osarsite (OsAsS) (P21/c): theory against experiment

Density: calculated: r2SCAN+rVV10 10.11 g/cm³; HSE06 10.2 g/cm³; PBEsol 10.14 g/cm³; r²SCAN 10.03 g/cm³ | experiment: 10.07 g/cm³ (arsenopyrite type, 298 K, X-ray density); 10.03 g/cm³ (arsenopyrite type, 298 K, X-ray density)
Band gap: calculated: r²SCAN 1.27 eV; TASK 1.34 eV; G0W0 with spin-orbit coupling 1.47 eV; GLLB-SC 1.84 eV; PW91 1.24 eV; HSE06 1.91 eV; r2SCAN+rVV10 1.28 eV; revPBE 1.21 eV; PBEsol 1.21 eV; LDA 1.23 eV; QSGW 1.83 eV; rev-vdW-DF2 1.19 eV | experiment: 1.3 eV (optical gap, 298 K, approximate value, diffuse reflectance)